Calculated properties

At the r2SCAN+rVV10 level, C4H8ClN (P21/c) shows a Cl 3p electron count per atom (filled states) of 5.7 and a DOS-weighted average of E − E_VBM over occupied Cl 3p states of -0.50 eV. At the r2SCAN meta-GGA level, TiRhIrGa (I-4m2) shows a V/N of 14.2 Å³/atom. At the r2SCAN+U shifted to the HSE06 gap level, Li6MnBr8 (Fm-3m) shows a direct-transition absorption onset at α = 10 × 10⁴ cm⁻¹ of 6.40 eV, a linear absorption coefficient (direct transitions, 589 nm) of 0.00 per μm and an ideal solar cell efficiency for a 0.5 μm thick absorber with direct absorption only of 0.0 %. According to r2SCAN meta-GGA, Sr3Ga4Al7 (C2/m) has an interband imaginary permittivity ε″ at 0.5 eV of 91, an interband imaginary permittivity ε″ at 0.75 eV of 71, an interband imaginary permittivity ε″ at 1 eV of 47, an interband imaginary permittivity ε″ at 1.25 eV of 34, an interband imaginary permittivity ε″ at 1.5 eV of 29 and an interband imaginary permittivity ε″ at 2 eV of 30. According to r2SCAN meta-GGA, TiNb4Mn5 (P4/mmm) has an interband ε2 averaged over 800–2500 nm of 19. At the r2SCAN meta-GGA level, TiV2Rh9 (P4/mmm) shows an interband imaginary permittivity ε″ at 0.5 eV of 39, an interband imaginary permittivity ε″ at 0.75 eV of 52, an interband imaginary permittivity ε″ at 1 eV of 69, an interband imaginary permittivity ε″ at 1.25 eV of 67, an interband imaginary permittivity ε″ at 1.5 eV of 69 and an interband imaginary permittivity ε″ at 2 eV of 65. According to r2SCAN+U, CoMnV4O12 (P1) has a calculated volume deformation potential of the minimum direct band gap of 4.93 eV, a volume dependence of the magnetic moment, ∂ln m/∂ln V of -0.08 and an inverse volume compressibility of 58.0 GPa. According to r2SCAN meta-GGA, Ag2HfF6 (P21/c) has an elastic modulus c11 of 24.8 GPa, an elastic modulus c12 of 19.4 GPa, an elastic modulus c13 of 13.3 GPa, an elastic modulus c22 of 29.0 GPa, an elastic modulus c23 of 17.8 GPa and an elastic modulus c33 of 20.2 GPa.